Simulation summary

N diffusion along the fcc Rh Σ3[1-10](111) STGB / r2SCAN meta-GGA (remark: this method missed its lab check) / substitutional N energy relative to the most stable N site there 0.80 eV / energy of N in the interstitial position above its ground-state configuration there 0.00 eV
in-plane diffusion of N in the Σ3 (112)/[1-10] symmetric tilt GB of BCC Mo / DFT (PBEsol) (remark: the same calculation in r2SCAN missed its lab check) / substitutional N energy relative to the most stable N site there 2.04 eV / energy of N in the interstitial position above its ground-state configuration there 0.00 eV